Calculated properties

- the aqueous conversion of [NbOCl2(OH)2(H2O)]⁻ (distorted octahedral, singlet) to [NbOCl2(OH)2]⁻ (square pyramidal, singlet), balanced by liquid water: r²SCAN-D4/SMD//B3LYP-D4 with no outer waters (remark: not checked against measurements) ΔG⦵ at 25 °C 8.3 kJ/mol
- aqueous conversion of [Co(C2H7NO)2(H2O)2]²⁺ (octahedral, quartet, ligand bound by 2 alcohol OH and 2 amine N, protonated at coordinated alcohol O ×2) to [Co(C2H7NO)2(H2O)3]²⁺ (octahedral, quartet, ligand bound by 1 alcohol OH and 2 amine N, protonated at alcohol O and coordinated alcohol O), balanced by liquid water; ligand, in any protonation state: ethanolamine: PBE0-D3(BJ)/SMD//B3LYP-D4 with no outer waters (remark: not checked against measurements) ΔG⦵ at 25 °C 18.8 kJ/mol
- the aqueous conversion of [Fe(NH3)2(OH)(H2O)3]²⁺ (octahedral, sextet) to [Fe(NH3)2(OH)(H2O)2]²⁺ (trigonal bipyramidal, sextet), balanced by liquid water: ωB97M-V/SMD//B3LYP-D4 with no outer waters (remark: not checked against measurements) ΔG⦵ at 25 °C 24.9 kJ/mol
- aqueous conversion of [SnF3(OH)(H2O)2] (octahedral, singlet) to [SnF3(OH)(H2O)3] (pentagonal bipyramidal, singlet), stoichiometry completed with H₂O(l): LC-ωPBE-D3(BJ)/SMD//B3LYP-D4 with no outer waters (remark: not checked against measurements) ΔG⦵ at 25 °C 37.1 kJ/mol
- the aqueous conversion of [SnCl3(OH)(H2O)2] (octahedral, singlet) to [SnCl3(OH)(H2O)] (trigonal bipyramidal, singlet), balanced by liquid water: PBE0-D3(BJ)/SMD//B3LYP-D4 with no outer waters (remark: not checked against measurements) ΔG⦵ at 25 °C 14.6 kJ/mol
- the aqueous conversion of [RuO(H2O)5]²⁺ (octahedral, triplet) to [Ru(OH)2(H2O)4]²⁺ (octahedral, singlet), balanced by liquid water: LC-ωPBE-D3(BJ)/SMD//B3LYP-D4 with no outer waters (remark: not checked against measurements) ΔG⦵ at 25 °C 29.3 kJ/mol
- aqueous conversion of [Cd(C6H5N3)(H2O)5]²⁺ (octahedral, singlet, ligand bound by 1 ring N, protonated at ring N) to [Cd(C6H5N3)(H2O)6]²⁺ (pentagonal bipyramidal, singlet, ligand bound by 1 ring N, protonated at ring N), balanced by liquid water; ligand, in any protonation state: benzotriazole: ωB97M-V/SMD//B3LYP-D4 with 12 explicit outer waters and a learned potential's vibrations (remark: not checked against measurements; unsure by about 10 kJ/mol) ΔG⦵ at 25 °C 29.0 kJ/mol
- aqueous conversion of [Zr(OH)2(H2O)6]²⁺ (dodecahedral, singlet) to [Zr(OH)2(H2O)4]²⁺ (octahedral, singlet), stoichiometry completed with H₂O(l): PBE0-D3(BJ)/SMD//B3LYP-D4 with no outer waters (remark: not checked against measurements) ΔG⦵ at 25 °C -19.2 kJ/mol